Formula, Space group, System, Theory, Result
monoclinic ordered Hf0.25Ti0.75O2, C2/m, under biaxial strain of +3% in the (100) plane, DFT-PBEsol, lattice constant a 8.928 Å; lattice constant b 6.209 Å; lattice constant c 4.793 Å; density 5.626 g/cm³; mean distance to the nearest neighbour 1.984 Å; shortest distance from Ti to its first shell of neighbours 1.963 Å
orthorhombic TaVO4, Cmmm, -, DFT-PBE, lattice constant a 6.617 Å; lattice constant b 6.742 Å; lattice constant c 3.035 Å; density 7.255 g/cm³; mean distance to the nearest neighbour 2.003 Å; shortest distance from Ta to its first shell of neighbours 1.996 Å